orthorhombic Ir₂AgZn₃ [Cmmm] by DFT (r2SCAN) => electronic density of states near the Fermi level (within about 0.2 eV) 0.189 states/eV per atom
tetragonal W₂MoSi [P4₂/mmc], on the lattice of V2MoSi by LAK => electronic density of states near the Fermi level (within about 0.2 eV) 0.375 states/eV per atom
hexagonal RhB (rhodium monoboride) [P6̄m2] by BLYP => electronic density of states near the Fermi level (within about 0.2 eV) 0.337 states/eV per atom, mean Fermi speed 3.044 10⁵ m/s
tetragonal VNi₆Bi [P4/mmm], -2% biaxial strain in the (001) plane by rSCAN (remark: doubtful: the average over energy may be far from the value at the Fermi level itself, and can even change the other way) => electronic density of states near the Fermi level (within about 0.2 eV) 0.727 states/eV per atom